Simulation summary

formula; space group; case; method; remark; result
Al3 As2 K1 S2; I4̄m2, tetragonal; (001) surface; r2SCAN+rVV10; -; surface energy γ 0.46 J/m^2
As1 Rh1 Sr1; P2₁3, cubic; -; DFT-HSE06; -; calculated electronic band gap 0.00 eV
Ba6 S20 Sn7; C2/c, monoclinic; -; r2SCAN+rVV10; -; "shear modulus 18 GPa; Young's modulus E 46 GPa"
Br2 Ca1 Sb2; P3̄m1, trigonal; -; vdW-DF3-opt2; -; density 4.34 g/cm^3
KBa3Zr3O8F3; P4/nmm; no spin; r2SCAN+rVV10; -; average volume per atom 15.2 Å3/atom
Bi1 Mg3 N1; Pm3̄m, cubic; -; DFT-HSE06; -; "calculated lowest direct bandgap 1.49 eV; bandgap calculated with spin–orbit coupling (SOC) 0.81 eV"
Ge1 Hf1 Se3; R3̄, rhombohedral; -; r2SCAN+rVV10; -; enthalpy of formation -0.90 eV per atom
Al5 Cu1 S8; P3̄m1, trigonal; nonmagnetic calculation; r2SCAN+rVV10; -; average volume per atom 19.2 Å3/atom
As1 Ba1 Mg2 N1; Cmcm, orthorhombic; -; DFT-r2SCAN; -; calculated electronic band gap 0.99 eV
Bi7 Gd1 Ge7 Mn1 Te20; Cm, monoclinic; (001) surface; r2SCAN+rVV10; -; surface energy γ 0.15 J/m^2
Ba1 Fe1 La1 O5 Zn1; P4mm, tetragonal; -; DFT-HSE06; -; "largest local moment 3.75 Bohr magnetons; net magnetization 0.00 T; min(E_non-FM) − E_FM -150 meV per magnetic atom"
O6 Sn5; C2/c, monoclinic; -; DFT-r2SCAN; -; magnetic moment per atom 0.00 μB per atom
Sn4TeS3; Pm; -; r2SCAN+rVV10; -; enthalpy of formation -0.43 eV per atom
Ga1 In1 Li2 Se6 Si2 Te2; P1, triclinic; -; r2SCAN+rVV10; -; "shear modulus 17 GPa; Young's modulus E 43 GPa"
LiSr4AgAs2Te2; Pmmn; -; r2SCAN+rVV10; -; "shear modulus 30 GPa; Young's modulus E 72 GPa"
Co1 Mn4 N4; I4/mmm, tetragonal; neutral vacancy on the N sublattice (V_N), N-rich; DFT-r2SCAN; -; defect formation enthalpy ΔH_f 0.45 eV
Mg1 N4 Ta2; Cmcm, orthorhombic; substitutional Ga impurity at the Mg site (Ga_Mg); a hydrogen-like model (on r2SCAN's band mass); a hydrogen-like estimate; "HSE06 energy separation between the deepest defect level and the nearest band edge 0.00 eV; HSE06 depth of the Ga donor level below the CBM 0.00 eV"
full-Heusler Co₂FeAl; -; -; DFT-r2SCAN; -; average formation energy E_f for a vacancy set 1.89 eV
Al2 O4 Zn1; R3m, rhombohedral; -; DFT-HSE06; -; magnetic moment per atom 0.00 μB per atom
Mo4 Si7; P4̄c2, tetragonal; (103) surface; DFT-r2SCAN; perhaps lowered by a distortion; surface energy γ 1.91 J/m^2
YI; P-6m2; -; DFT-r2SCAN; -; "density 6.10 g/cm^3; energy above the convex hull of competing phases 174 meV per atom; cohesive energy 3.63 eV per atom; electronic density of states at the Fermi level N(E_F) 0.10 per eV per atom"
Au1 C8 Hf10 S3; C2/m, monoclinic; -; DFT-r2SCAN; -; "density 11.27 g/cm^3; energy above the convex hull of competing phases 57 meV per atom; cohesive energy 7.37 eV per atom; electronic density of states at the Fermi level N(E_F) 0.11 per eV per atom"
Ba1 F7 V1; Pa3̄, cubic; -; DFT-r2SCAN; -; "density 4.64 g/cm^3; energy above the convex hull of competing phases 34 meV per atom; cohesive energy 4.79 eV per atom"
Ge2 In1 La2; P4/mbm, tetragonal; (100) surface; DFT-r2SCAN; -; electron work function 3.55 eV